Computed values

BaInGaO4 (space group Imma) by r2SCAN+D4 (remark: doubtful: it includes the strain energy of another functional's geometry) → ΔE_mix vs. Fd3̄m BaIn₂O₄ and Fd3̄m BaGa₂O₄ -0.235 meV atom⁻¹